Calculated properties

| formula | case | functional | remark | result |
|---|---|---|---|---|
| gas-phase reaction HfI4 + Si(OSiH3)3 → HfI3 + SiI(OSiH3)3 | second reactant: a molecular model of an E′ centre, which is a threefold Si with an unpaired electron; surface modeled: silica | r2SCAN-D4//ωB97X-D3(BJ) | not checked against measurements; strong spin-orbit coupling is left out | 298 K reaction enthalpy 16.2 kJ mol⁻¹ |
| gas-phase abstraction pathway from ReF₆ + SiH₃ to ReF₅ + SiH₃F | - | PBE0-D3(BJ)//ωB97X-D3(BJ) | the same calculation in ωB97M-V missed its lab check on transition metals' reaction enthalpies; strong spin-orbit coupling is left out | 298 K reaction enthalpy -236.3 kJ mol⁻¹ |
| the gas-phase reaction Al(dmap)I2 → AlI2 + dmap | dmap: 1-dimethylamino-2-propoxide | PBE0-D3(BJ) | not checked against measurements | ΔH_298K of reaction 545.7 kJ mol⁻¹; entropy change on reaction at a temperature of 298 K and a pressure of 1 bar 221 J/(mol K) |
| gas-phase reaction CH3NC(CH3)NCH2 → CH3NCCH2 + CH2NH | - | r2SCAN-D4//PBE0-D3(BJ) | not checked against measurements | ΔH_298K of reaction 126.8 kJ mol⁻¹ |
| gas-phase reaction Hf(CH3)2Cp2 + Si(OH)(NH2)3 → Hf(OSi(NH2)3)(CH3)Cp2 + CH4 | second reactant: a molecular model of a silanol on nitride; surface modeled: silicon nitride | PW6B95-D3(BJ)//ωB97X-D3(BJ) | not checked against measurements | 298 K reaction enthalpy -197.3 kJ mol⁻¹ |
| gas-phase reaction CoCl2(tmeda) + H2O → CoCl(OH)(tmeda) + HCl | tmeda: tetramethylethylenediamine | r2SCAN-D4//PBE0-D3(BJ) | not checked against measurements | ΔH_298K for the reaction 96.6 kJ mol⁻¹ |
| gas-phase formation of W(SiH₃)Cl₄ and HCl from WCl₅ and SiH₄ by silylation | - | ωB97M-V//ωB97X-D3(BJ) | not checked against measurements; strong spin-orbit coupling is left out | 298 K reaction enthalpy 65.8 kJ mol⁻¹; free enthalpy of reaction ΔrG at 100 °C and 1 bar 58.0 kJ mol⁻¹; free enthalpy of reaction ΔrG at 200 °C and 1 bar 55.9 kJ mol⁻¹; free enthalpy of reaction ΔrG at 300 °C and 1 bar 53.7 kJ mol⁻¹; free enthalpy of reaction ΔrG at 400 °C and 1 bar 51.4 kJ mol⁻¹ |
| homogeneous gas reaction in which Rh(CH₂CHCH₂)₃ and SiH₂Cl₂ swap ligands to yield Rh(CH₂CHCH₂)₂Cl and SiH₂ClCH₂CHCH₂ | - | r2SCAN-D4//ωB97X-D3(BJ) | not checked against measurements | 298 K reaction enthalpy 43.0 kJ mol⁻¹ |
| the gas-phase ligand exchange AlF3 + Al(C2H5)3 → Al(C2H5)F2 + Al(C2H5)2F | - | PW6B95-D3(BJ)//ωB97X-D3(BJ) | not checked against measurements | 298 K reaction enthalpy -39.2 kJ mol⁻¹ |
| the gas-phase reaction GaH3 → GaH + H2 | - | PBE0-D3(BJ) | not checked against measurements | ΔH_298K for the reaction 77.3 kJ mol⁻¹; reaction entropy at a temperature of 298 K and a pressure of 1 bar 112 J/(mol K) |
| the gas-phase reaction cyclo[C(CH3)CH2CH2CHCHCH] → cyclo[C(CH2)CH2CHCHCHCH] + H2 | - | RPBE//PBE0-D3(BJ) | not checked against measurements | ΔH_298K of reaction 92.8 kJ mol⁻¹ |
| the gas-phase reaction Al(CH3CH(CH2)CH3)2(acac) → Al(CH3CH(CH2)CH3)(acac) + CH3CH(CH2)CH3 | acac: acetylacetonate | rev-vdW-DF2//PBE0-D3(BJ) | not checked against measurements | ΔH_298K of reaction 299.0 kJ mol⁻¹ |
| vapor-phase oxidative addition (OA) step RhCl(CO)₂ + CH₄ → RhH(CH₃)Cl(CO)₂ | - | PBE0-D3(BJ)//ωB97X-D3(BJ) | the same calculation in ωB97M-V missed its lab check on transition metals' reaction enthalpies | 298 K reaction enthalpy 53.9 kJ mol⁻¹ |
| gas-phase reaction Hf(CH3O)3Cp + cyclo[NHSiH2NHSiH2] → Hf(cyclo[NSiH2NHSiH2])(CH3O)3 + CpH | second reactant: a molecular model of a silazane ring of two Si; surface modeled: silicon nitride | r2SCAN-D4//ωB97X-D3(BJ) | not checked against measurements; a structure keeps a stray imaginary mode | 298 K reaction enthalpy 48.1 kJ mol⁻¹ |
| insertion reaction MoF₅ + SiH₂ → Mo(SiH₂F)F₄ in the gas phase | - | PW6B95-D3(BJ)//ωB97X-D3(BJ) | the same calculation in ωB97M-V missed its lab check on transition metals' reaction enthalpies | 298 K reaction enthalpy -288.4 kJ mol⁻¹ |
| gas-phase reaction MoCp(CO)2(NO) → Mo(CO)2(NO) + Cp | - | rev-vdW-DF2//PBE0-D3(BJ) | not checked against measurements | ΔH_298K of reaction 472.5 kJ mol⁻¹ |
| gas-phase reaction Hf(OMe)4 + H2S → Hf(OMe)3(SH) + MeOH | - | PBE0-D3(BJ) | not checked against measurements | ΔH_298K for the reaction 27.2 kJ mol⁻¹; reaction entropy at a temperature of 298 K and a pressure of 1 bar 26 J/(mol K) |
| gas-phase reaction RuF4 → RuF3 + F | - | RPBE//PBE0-D3(BJ) | not checked against measurements | ΔH_298K of reaction 363.5 kJ mol⁻¹ |
| the gas-phase reaction Ru(CH2CHCHCH2)(CO)3 → Ru(CO)3 + CH2CHCHCH2 | - | r2SCAN-D4//PBE0-D3(BJ) | not checked against measurements | ΔH_298K of reaction 270.3 kJ mol⁻¹ |
| the gas-phase protolysis TaI5 + N2H4 → Ta(NH2NH)I4 + HI | - | PW6B95-D3(BJ)//ωB97X-D3(BJ) | the same calculation in ωB97M-V missed its lab check on transition metals' reaction enthalpies | 298 K reaction enthalpy -27.4 kJ mol⁻¹ |
| the gas-phase reaction Ti(NMe2)3(OEt) → TiH(NMe2)3 + MeCHO | - | r2SCAN-D4//PBE0-D3(BJ) | not checked against measurements | ΔH_298K for the reaction 230.7 kJ mol⁻¹ |
| gas-phase reaction SiH2(NHtBu)2 + NH3 → SiH2(NH2)(NHtBu) + tBuNH2 | - | PBE0-D3(BJ) | not checked against measurements | ΔH_298K for the reaction 3.1 kJ mol⁻¹; reaction entropy at a temperature of 298 K and a pressure of 1 bar 37 J/(mol K) |
| gas-phase reaction NbCl5 → NbCl4 + Cl | - | r2SCAN-D4//PBE0-D3(BJ) | not checked against measurements | ΔH_298K of reaction 304.2 kJ mol⁻¹ |
| gas-phase reaction Zr(OiPr)4 → Zr(OH)(OiPr)3 + propene | - | ωB97M(2)//PBE0-D3(BJ) | not checked against measurements; a structure keeps a stray imaginary mode | ΔH_298K for the reaction 71.8 kJ mol⁻¹ |
| the gas-phase reaction Mo(cyclo[CH2CHCHCHCHCHCH])(CO)2 + SiH(OSiH3)3 → MoH(cyclo[CH2CHCHCHCHCHCH])(Si(OSiH3)3)(CO)2 | second reactant: a molecular model of a hydride; surface modeled: silica | PW6B95-D3(BJ)//ωB97X-D3(BJ) | not checked against measurements; the bond is only partly broken in the product | 298 K reaction enthalpy -125.2 kJ mol⁻¹ |
| gas-phase reaction Ir(acac)(CO)2 + NH3 → Ir(NH2)(CO)2 + Hacac | acac: acetylacetonato | ωB97M-V//PBE0-D3(BJ) | not checked against measurements | ΔH_298K for the reaction 138.3 kJ mol⁻¹; reaction free energy at 298 K and 1 bar 123 kJ mol⁻¹; reaction free energy at 500 K and 1 bar 111 kJ mol⁻¹; reaction free energy at 700 K and 1 bar 98 kJ mol⁻¹ |
| gas-phase reaction ZrI4 → ZrI3 + I | - | optB88-vdW//PBE0-D3(BJ) | not checked against measurements | ΔH_298K of reaction 337.0 kJ mol⁻¹ |
| the gas-phase protolysis MoO2Br2 + HCOOH → MoO2(HCOO)Br + HBr | - | r2SCAN-D4//ωB97X-D3(BJ) | the same calculation in ωB97M-V missed its lab check on transition metals' reaction enthalpies | 298 K reaction enthalpy 27.5 kJ mol⁻¹ |
| the gas-phase ligand exchange Cu(acac)2 + BH3 → CuH(acac) + BH2OC(CH3)(CHC(CH3)(O)) | acac: acetylacetonate | r2SCAN-D4//ωB97X-D3(BJ) | not checked against measurements | 298 K reaction enthalpy -25.5 kJ mol⁻¹ |
| gas-phase reaction Ru(cymene)(chd) → Ru(cyclo[C(CH3)CHCHC(CHCH3)CHCH])(chd) + CH3 | chd: 1,3-cyclohexadiene, cymene: p-cymene | PBE0-D3(BJ) | not checked against measurements | ΔH_298K of reaction 316.4 kJ mol⁻¹; entropy change on reaction at a temperature of 298 K and a pressure of 1 bar 182 J/(mol K) |
| gas-phase reaction Ir(acac)(CO)2 → Ir(CO)2 + acac | acac: acetylacetonate | RPBE//PBE0-D3(BJ) | not checked against measurements; spin-orbit coupling is treated only roughly | ΔH_298K of reaction 377.0 kJ mol⁻¹ |
| gas-phase reaction SiH2F2 → SiHF + HF | - | ωB97M(2)//PBE0-D3(BJ) | not checked against measurements | ΔH_298K of reaction 338.2 kJ mol⁻¹ |